Simulation summary

With r2SCAN+rVV10 on rescaled rev-vdW-DF2 geometries, we obtain for penetration of atomic nitrogen into the silicon-terminated (111) surface of C54-phase TiSi2 (axes a < b < c, the most weakly bound atom of an adsorbed layer of 4.4 N atoms/nm² (3 per cell), with the others left on the surface, from its most stable site up to 2.15 Å deep to that 2.15 to 4.3 Å deep) (remark: not checked against measurements; the clean surface is partly reconstructed; a lower route may have been missed; not the effective barrier, as the route passes a lower minimum that would trap the atom) an ETS − EIS without zero-point energy of 1.46 eV.
With BEEF-vdW on rescaled rev-vdW-DF2 geometries, we obtain for inward diffusion of N at the Ru(10-10) surface (the most weakly bound atom of an adsorbed layer of 10.1 N atoms/nm² (7 per cell), with the others left on the surface, from its most stable site up to 2.15 Å deep to that 2.15 to 4.3 Å deep) (remark: not checked against measurements; metastable, as a structure with another adatom moved lies lower; the saddle leads to a state with another adatom moved; not the effective barrier, as the route passes a lower minimum that would trap the atom) an ETS − EIS without zero-point energy of 1.98 eV.